{"formula": "TiCrAs2", "sg": "P-3m1, trigonal", "xc": "r²SCAN", "Ti 3d PDOS per atom integrated over occupied states": 2.9, "band center ε_3d − EF of occupied Ti states [eV]": -2.32, "Cr 3d PDOS per atom integrated over occupied states": 5.0, "band center ε_3d − EF of occupied Cr states [eV]": -2.47, "As 4s PDOS per atom integrated over occupied states": 1.6, "band center ε_4s − EF of occupied As states [eV]": -11.47}
{"formula": "WPt9Al2", "sg": "P4/mmm, tetragonal", "xc": "r²SCAN", "W 5d PDOS per atom integrated over occupied states": 4.8, "band center ε_5d − EF of occupied W states [eV]": -4.23, "Pt 5d PDOS per atom integrated over occupied states": 8.9, "band center ε_5d − EF of occupied Pt states [eV]": -3.97, "Al 3p PDOS per atom integrated over occupied states": 2.1, "band center ε_3p − EF of occupied Al states [eV]": -5.17}
{"formula": "Hf2Zr3Rh", "sg": "Cmmm, orthorhombic", "xc": "r²SCAN", "Hf 5d PDOS per atom integrated over occupied states": 3.0, "band center ε_5d − EF of occupied Hf states [eV]": -1.94, "Zr 4d PDOS per atom integrated over occupied states": 3.1, "band center ε_4d − EF of occupied Zr states [eV]": -1.64, "Rh 4d PDOS per atom integrated over occupied states": 8.3, "band center ε_4d − EF of occupied Rh states [eV]": -3.30}
{"formula": "Mg3SnTe4", "sg": "I-42m, tetragonal", "xc": "r2SCAN+rVV10", "Sn 5s PDOS per atom integrated over occupied states": 2.0, "centre of gravity of the occupied Sn 5s states with respect to the top of the valence band [eV]": -6.12, "Sn 5p PDOS per atom integrated over occupied states": 1.8, "Te 5s PDOS per atom integrated over occupied states": 1.8, "centre of gravity of the occupied Te 5s states with respect to the top of the valence band [eV]": -11.33, "Te 5p PDOS per atom integrated over occupied states": 5.1}